DFT results

Calculations on a Li-for-Pd substitution (LiPd) in BaPdAg₂Ga₄ (space group R3̄m, #166) (on 1 of 4 sublattice sites) with DFT (r2SCAN) yield a substitution energy of 0.50 eV.
With hybrid DFT (HSE06), we obtain for Sc substituting for Sr in Ba5Sr2Ca5 (space group C2/m) (1 in 6) a substitution energy of 1.25 eV.
Calculations on Ca substituting for Na (12-fold site) in Na2Ge3P3 (space group P-1) (1 in 8) with SCAN (remark: doubtful: it includes the strain energy of another functional's geometry) yield a substitution energy of -0.25 eV.
With optB88-vdW, we obtain for substitutional Lu (Lu(V)) in V (space group Im3̄m, #229) (on 1 of 32 sublattice sites) (remark: doubtful: it includes the strain energy of another functional's geometry) a substitution energy of 1.82 eV.
Calculations on an In-for-Zr substitution (InZr) in a sheet of ZrPtSSe₃ (on 1 of 6 sublattice sites) with DFT (PBEsol) yield a substitution energy of 3.47 eV.
With DFT (PBEsol), we obtain for Li substituting for Ni (next to 4 Fe, 6 Ni and 2 Pd) in Fe2Pt2PdNi3 (space group P4mm) (1 in 12) a substitution energy of 0.17 eV.
With PET-OMat-S (machine-learned potential), we obtain for a Cd-for-Zn substitution (CdZn) (site 2 of 3) in Sr₂AuZn₄Sn₃ (space group C222, #21) (on 1 of 12 sublattice sites) a substitution energy of 0.10 eV.
Calculations on a Zn-for-Al substitution (ZnAl) (next to 4 P) in Al₄NP₃ (space group Amm2, #38) (on 1 of 24 sublattice sites) with SOGGA (remark: doubtful: it includes the strain energy of another functional's geometry) yield a substitution energy of 1.34 eV.
Calculations on a Pb-for-Al substitution (PbAl) (site 1 of 5) in In₂Al₅As₆Sb (space group Cm, #8) (on 1 of 10 sublattice sites) with r2SCAN+SOC (remark: doubtful: it includes the strain energy of another functional's geometry) yield a substitution energy of 1.95 eV.
With PET-OMAD-S (machine-learned potential), we obtain for a Se-for-Te substitution (SeTe) in Sc₂Pd₉Te (space group P4/mmm, #123) (on 1 of 4 sublattice sites) a substitution energy of 0.61 eV.
Calculations on an Ag-for-Au substitution (AgAu) in AuGeAs₂ (space group I4̄2d, #122) (on 1 of 8 sublattice sites) with DFT (r2SCAN) yield a substitution energy of 0.25 eV.
Calculations on a Mg-for-In substitution (MgIn) (next to 2 As and 2 P) in In₅P₂As₂Sb (space group Cm, #8) (on 1 of 15 sublattice sites) with r2SCAN+SOC (remark: doubtful: it includes the strain energy of another functional's geometry) yield a substitution energy of -0.17 eV.
With DFT (r2SCAN), we obtain for a Pb-for-Sb substitution (PbSb) (next to 3 Cd and 1 Sb) in Cd₃Tl₂Sb₃ (space group P1̄, #2) (on 1 of 12 sublattice sites) (remark: doubtful: it includes the strain energy of another functional's geometry) a substitution energy of 0.71 eV.
Calculations on a Br-for-Cl substitution (BrCl) in Ba₂AuO₂Cl (space group R3̄m, #166) (on 1 of 7 sublattice sites) with hybrid DFT (HSE06) (remark: doubtful: it includes the strain energy of another functional's geometry) yield a substitution energy of 0.36 eV.
Calculations on In substituting for Si in ZrNi2Si2 (space group I4/mmm) (1 in 10) with DFT (PBEsol) yield a substitution energy of 2.56 eV.
With hybrid DFT (HSE06), we obtain for a Hg-for-Ga substitution (HgGa) (site 2 of 5) in Rh₃Ga₅ (space group P1̄, #2) (on 1 of 20 sublattice sites) a substitution energy of 1.79 eV.
Calculations on a W-for-Nb substitution (WNb) in NbCo₄Ni (space group F4̄3m, #216) (on 1 of 4 sublattice sites) with hybrid DFT (HSE06) (remark: doubtful: it includes the strain energy of another functional's geometry) yield a substitution energy of 0.64 eV.
With PET-OMAD-S (machine-learned potential), we obtain for a Hf-for-vanadium substitution (Hf(V)) in Nb₂V₃Al (space group R3̄m, #166) (on 1 of 12 sublattice sites) a substitution energy of 0.92 eV.
Calculations on Fe substituting for Mo in MoP (space group P3m1) (1 in 18) with DFT (LDA) (remark: doubtful: it includes the strain energy of another functional's geometry) yield a substitution energy of 1.21 eV.
Calculations on a Ta-for-Cu substitution (TaCu) in stannite-type Cu₂ZnGeTe₄ (on 1 of 8 sublattice sites) with hybrid DFT (HSE06) (remark: doubtful: it includes the strain energy of another functional's geometry) yield a substitution energy of 2.68 eV.
Calculations on an Au-for-Hg substitution (AuHg) (site 3 of 3) in Cd₂Hg₃Zn₂Te₇ (space group P1, #1) (on 1 of 6 sublattice sites) with hybrid DFT (HSE06) (remark: doubtful: it includes the strain energy of another functional's geometry) yield a substitution energy of 1.06 eV.
With MACE-MPA-0 (machine-learned potential), we obtain for an In-for-Pb substitution (InPb) (site 1 of 3) in Pb₅SnTe₆ (space group P3̄m1, #164) (on 1 of 15 sublattice sites) a substitution energy of 0.29 eV.
With SCAN+rVV10, we obtain for a Lu-for-Ca substitution (LuCa) in CaCdC₂O₆ (space group R3̄, #148) (on 1 of 4 sublattice sites) (remark: doubtful: it includes the strain energy of another functional's geometry) a substitution energy of 1.24 eV.
Calculations on a Cd-for-Ca substitution (CdCa) in CaPtF₆ (space group R3̄, #148) (on 1 of 4 sublattice sites) with WC yield a substitution energy of 5.71 eV.
With vdW-DF2, we obtain for a vanadium-for-Sn substitution in Sn₂GeS₂Se₄ (space group C2/m, #12) (on 1 of 6 sublattice sites) (remark: doubtful: it includes the strain energy of another functional's geometry) a substitution energy of -1.33 eV.
Calculations on a Mn-for-Cu substitution (MnCu) in NbMo₄Pt₂Cu (space group P4̄m2, #115) (on 1 of 4 sublattice sites) with DFT (PBEsol) yield a substitution energy of -0.27 eV.
Calculations on a Ta-for-Ag substitution (TaAg) in Ti₂Ag (space group I4/mmm, #139) (on 1 of 9 sublattice sites) with PET-OMAD-S (machine-learned potential) yield a substitution energy of 1.15 eV.
Calculations on a Sb-for-Ge substitution (SbGe) in Zr₅TaGe₄ (space group P4/m, #83) (on 1 of 12 sublattice sites) with OFR2 (remark: doubtful: it includes the strain energy of another functional's geometry) yield a substitution energy of 0.67 eV.
Calculations on a Pb-for-Al substitution (PbAl) in Ni₄Al (space group C2/m, #12) (on 1 of 6 sublattice sites) with r2SCAN-L (remark: doubtful: it includes the strain energy of another functional's geometry) yield a substitution energy of 2.70 eV.
With PET-OMat-S+D3(BJ) (machine-learned potential), we obtain for As substituting for Sb in Ga4SnSb2Se (space group I-42m) (1 in 10) a substitution energy of -0.36 eV.
With hybrid DFT (HSE06), we obtain for a Sb-for-Se substitution (SbSe) in TiSn₃S₆Se₂ (space group R3̄m, #166) (on 1 of 4 sublattice sites) (remark: doubtful: it includes the strain energy of another functional's geometry) a substitution energy of 1.76 eV.
With rVV10, we obtain for a Se-for-O substitution (SeO) (site 2 of 3) in SO₃ (space group P2₁/c, #14) (on 1 of 24 sublattice sites) a substitution energy of 3.09 eV.